Calculated properties

With r2SCAN+D4, we obtain for monoclinic SiSe2 (silicon diselenide) (P2_1/c, monoclinic) a magnetic moment of 0.00 μB per atom.

Calculations on rock-salt manganese(II) telluride (311) with DFT (r2SCAN) (remark: perhaps lowered by a distortion) yield a surface energy γ of 0.38 J/m^2.

With DFT (r2SCAN), we obtain for the (010) surface of Zr2Ta3Ge4 (Pnma) a surface energy γ of 1.70 J/m^2.

With DFT (r2SCAN), we obtain for orthorhombic La2Ni (Pnma, orthorhombic) a mass per unit volume of 6.91 g/cm^3, an E_compound − E_competing phases of 0 meV/atom, an E_coh per atom of 4.38 eV atom⁻¹ and a density of states at the Fermi energy of 0.95 per eV per atom.

With the study of a defect (r2SCAN, against HSE06's band edges, with one trapped carrier's self-interaction removed), we obtain for the point defect Vac_{Ga} in CaFe2O4-type calcium gallate a defect formation energy E_f (EF at midgap, most favorable chemical potentials) of 2.71 eV.

Calculations on orthorhombic AlCNb3 (010) (Cmcm, orthorhombic) with DFT (PBEsol) yield a surface energy γ of 2.63 J/m^2.

With r2SCAN+U, we obtain for CrTi2O5 (P-1) an OH adsorption free energy of -0.52 eV, a η_OER of 1.25 V, a free energy change from *OH to *O of 1.58 eV and an abs(ΔG_O* − ΔG_OH* − 1.6 eV) of 0.02 eV.

Calculations on interstitial F in TaV2C2 (R-3m) with DFT (r2SCAN) yield a binding energy of a single interstitial F atom of 1.62 eV, a volume change on inserting one F atom of 10.2 Å³ and a M_tot(host cell + one F atom) − M_tot(host cell) of 1.34 μB.

Calculations on monoclinic Be2Ca3Si4 (C2/m, monoclinic) with DFT (r2SCAN) yield a mass per unit volume of 2.39 g/cm^3, an E_compound − E_competing phases of -18 meV/atom, an E_coh per atom of 4.09 eV atom⁻¹ and a density of states at the Fermi energy of 0.26 per eV per atom.

With r2SCAN+U, we obtain for monoclinic HfO9V3 (P2_1/c, monoclinic) (remark: the magnetic order is undecided) a largest atomic magnetic moment of 0.69 μB, a magnetisation μ0M of 0.07 T and an E(lowest non-FM order) − E(FM) of 0.0 meV per magnetic atom.

Calculations on the point defect Vac_{O}^× in rhombohedral Cu3InO6 (R-3, rhombohedral) with DFT (r2SCAN) yield a ΔM_tot per vacancy of 0.00 μB.

With r2SCAN+rVV10, we obtain for tetragonal MgIn2Te4 (magnesium indium telluride) (I-4, tetragonal) a cell volume per atom of 35.2 Å³/atom.

Calculations on MgSO4·H2O (C2/c) with r2SCAN+rVV10 yield a shear modulus of 32 GPa and an E-modulus of 81 GPa.

With DFT (r2SCAN), we obtain for monoclinic CdNb2O9Pb3 (Cm, monoclinic) a cell volume per atom of 14.7 Å³/atom.

With DFT (r2SCAN), we obtain for tetragonal Nb3Si (I-4, tetragonal) an enthalpy of formation of -0.45 eV atom⁻¹.

Calculations on monoclinic Al2BeN4Si (010) (Pc, monoclinic) with HSE06, as a correction to r2SCAN+rVV10 yield an IP_HSE06 of 6.75 eV and a HSE06 electron affinity of the most stable surface of 0.33 eV.